Computed values

galena (lead sulfide), under uniaxial strain of -0.75% in the [001] direction by DFT-LDA → min. optical phonon freq. at Γ (imag. as negative) 78.55 cm^-1
cubic strontium titanate, under uniaxial strain of -2% in the [110] direction by PET-MAD-S 1.6 (machine-learned potential) → min. optical phonon freq. at Γ (imag. as negative) -98.09 cm^-1
CdMgO$_{4}$Zn$_{2}$ in P3m1 by MACE-MPA-0 (machine-learned potential) → min. optical phonon freq. at Γ (imag. as negative) 48.74 cm^-1
Bi$_{2}$SnTe$_{4}$, sheet by PET-OMat-S (machine-learned potential) → min. optical phonon freq. at Γ (imag. as negative) 24.86 cm^-1
2H-gallium antimonide by MACE-MPA-0 (machine-learned potential) → min. optical phonon freq. at Γ (imag. as negative) 47.64 cm^-1
SnSSe in P63mc, +0.75% biaxial strain in the (0001) plane by PBE+D3 → min. optical phonon freq. at Γ (imag. as negative) 23.43 cm^-1
CuSnO2 in P4mm by DFT-LDA (remark: doubtful: it relaxed to a cell whose proportions differ from the given one's by over 8%) → min. optical phonon freq. at Γ (imag. as negative) 159.5 cm^-1
PZT 50/50 (Pb$_{2}$ZrTiO$_{6}$) in P4/mmm, in the unit cell of Ba$_{2}$ZrTiO$_{6}$ by SevenNet-0 (machine-learned potential) → min. optical phonon freq. at Γ (imag. as negative) -261.1 cm^-1